| Crystal | Symmetry | Theory | Result |
|---|---|---|---|
| Sr2LaWO6 | P-1 | r2SCAN+U | average net Bader charge per Sr atom 1.61 e; average net Bader charge per La atom 2.08 e; average net Bader charge per W atom 2.85 e; average net Bader charge per O atom -1.36 e |
| ScMn2Ge2 | I4/mmm | r2SCAN meta-GGA | modulus of rigidity (G) 46.5 GPa; E 117 GPa; Poisson's ratio (μ) 0.26; density 6.00 g/cm3; incompressibility K 78.6 GPa; universal anisotropy index (5G_V/G_R + K_V/K_R − 6) 0.38 |
| SrMgPd2Ga2 | P-3m1 | r2SCAN meta-GGA | plasma frequency 5.54 eV; Fermi-surface rms average of v_F 7.17 ×10⁵ m/s; λ × ρ_0 12.8 ×10⁻¹⁶ Ω m²; lowest plasma frequency ω_p 2.97 eV; max. plasma freq. 6.45 eV; ρλ product along the best axis 9.99 ×10⁻¹⁶ Ω m² |
| Ca3Fe2W2O12 | Pm | r2SCAN+U | electron DOS mass m_de 5.3 mₑ; 300 K effective density of conduction-band states N_C 3.1e+20 cm⁻³; energy separation to the next conduction band of the same spin 0.02 eV; m_h* 3.6 mₑ; effective hole mass for density of states calculations 6.0 mₑ; N_V (300 K) 3.7e+20 cm⁻³ |